Computed values

C20H16Br4FeS8Se8 (P-1, triclinic)
functional: SCAN+rVV10
net spin moment: 0.08 μB/atom

CsErS2 (R-3m, rhombohedral)
functional: DFT-PBEsol
net spin moment: 0.75 μB/atom

RbCoGaF6 (P-31m, trigonal)
functional: MGGAC
net spin moment: 0.36 μB/atom

MgCoIrSn (F-43m), on the lattice of MgRuIrSn
functional: WC
net spin moment: 0.11 μB/atom

MnGaSbS (R3m, rhombohedral)
functional: DFT-PBEsol
remark: not the ground state
net spin moment: 1.23 μB/atom

IrNiPd4 (Amm2, orthorhombic), (001)-plane biaxial strain: +1.5%, cell clamped out of plane
functional: DFT (r2SCAN)
net spin moment: 0.51 μB/atom

Ni2Cu3 (Immm), +2% biaxial strain in the (100) plane
functional: DFT-PBEsol
net spin moment: 0.05 μB/atom

Ag2CoGeSe4 (Pmn21, orthorhombic), FM configuration
functional: rev-vdW-DF2
net spin moment: 0.35 μB/atom